Si(111) slab whose topmost Si atoms each carry one H, reaction Si-H* + Si2Cl6 → Si-Si(SiCl3)Cl2* + HCl (ligand exchange on a hydrogen-ended surface; SiCl3 = trichlorosilyl), calculated in a cell of 1.15 square nanometers; HSE06-D3(BJ)//r2SCAN+rVV10 (remark: not checked against measurements); intrinsic activation energy (adsorbed state to transition state) 2.38 eV; TS energy relative to isolated reactants 1.88 eV; reverse barrier height measured from the adsorbed product state 1.94 eV; effective barrier with desorption included (largest climb from any state to a later one along the reaction path) 2.38 eV